Computed values

| crystal | symmetry | system | method | remark | result |
|---|---|---|---|---|---|
| W2C | P-31m | interstitial F, most stable site, F next to 8 C and 6 W | r2SCAN | - | energy quantum of the softest of the three localised fluorine vibrations with the host held fixed 13 meV; F vibrational energy ħω (middle of three modes, frozen host lattice) 13 meV; highest vibrational mode energy ħω of F (host atoms fixed) 45 meV |
| tantalum nitride (Ta₅N₆) | P6₃/mcm, hexagonal | Fᵢ migration, highest TS for [001] diffusion, F coordination: 3 Ta + 6 N | r2SCAN | the real crystal is probably full of vacancies, unlike this ideal one | lower local-mode energy ħω_⊥ of fluorine transverse to the path (frozen host) 98 meV; vibrational quantum of F for the higher of two modes orthogonal to the reaction coordinate (rigid host) 98 meV |